Calculated properties

Calculations on titanium tantalum carbide (TiTa3C4) in Pm-3m with r²SCAN yield an elongation ratio of the Wulff shape of 1, an ECS flatness of 1, an average surface energy γ_avg of the Wulff particle of 1.691 J m-2 and an E_f of a 5 nm nanoparticle of -0.640 eV atom⁻¹.
Calculations on the (010) Cu2HgSnSe3S surface in Cm with RPBE yield a RPBE ΔE_ads(*H) of 0.38 eV.
With PET-MAD, by classical dynamics at 300 K, we obtain for HfTa2N in P4/nmm (temperature: 1600) a linear CTE at 300 K (MD, universal potential) of 8.0 10⁻⁶/K.
Calculations on barium copper scandium oxide (Ba4Cu2Sc2O9) in Fmmm with r²SCAN yield a D_calc of 5.56 g/cm³, an E_compound − E_competing phases of 8 meV atom⁻¹ and an energy of cohesion of 5.62 eV atom⁻¹.